Computed values

When BeTe in F-43m, cubic (ε_[111] = -2%, uniaxial) is calculated with PBEsol on HSE06 bands+SOC, the electron mobility averaged over all directions at 300 K is 465.3 cm²/Vs, the electron mobility along the stress direction at 300 K is 393.6 cm²/Vs, the average electron mobility perpendicular to the stress at 300 K is 501.2 cm²/Vs, the μh (300 K, directional average) is 1111 cm²/Vs, the hole mobility along the stress direction at 300 K is 1854 cm²/Vs and the μp (⊥ stress, avg., 300 K) is 739.6 cm²/Vs. Measurements on unstrained BeTe (zincblende, F-43m) find a hole mobility of 20 cm²/(V s) (298 K).

We ran PBEsol on HSE06 bands+SOC on zinc-blende ZnS ((001) in-plane biaxial strain of +1.6%) and found that its electron mobility averaged over all directions at 300 K is 446.6 cm²/Vs, its 300 K electron mobility averaged within the strain plane is 447.9 cm²/Vs, its μe at 300 K (⊥ strained plane) is 444.0 cm²/Vs, its μh (300 K, directional average) is 62.08 cm²/Vs, its μh (strain-plane average, 300 K) is 54.56 cm²/Vs and its hole mobility perpendicular to the strained plane at 300 K is 77.12 cm²/Vs. Experiment gives unstrained ZnS (cubic, F-43m) a hole mobility of 0.001 m²/(V s), or 10 cm²/(V s) (298 K). Experiment gives unstrained ZnS (sphalerite, F-43m) an electron mobility of 180 cm²/(V s) (298 K).

When antifluorite Na2Se in Fm-3m, cubic ((110) in-plane biaxial strain of -1%) is calculated with PBEsol on HSE06 bands+SOC, the electron mobility averaged over all directions at 300 K is 104.3 cm²/Vs, the 300 K electron mobility averaged within the strain plane is 104.5 cm²/Vs and the μe at 300 K (⊥ strained plane) is 104.0 cm²/Vs.

When MgGeN2 in R-3m, rhombohedral (ε_[0001] = +1.6%, uniaxial) is calculated with PBEsol on HSE06 bands+SOC, the electron mobility averaged over all directions at 300 K is 402.5 cm²/Vs, the electron mobility along the stress direction at 300 K is 314.9 cm²/Vs, the average electron mobility perpendicular to the stress at 300 K is 446.2 cm²/Vs, the μh (300 K, directional average) is 68.90 cm²/Vs, the hole mobility along the stress direction at 300 K is 16.33 cm²/Vs and the μp (⊥ stress, avg., 300 K) is 95.19 cm²/Vs.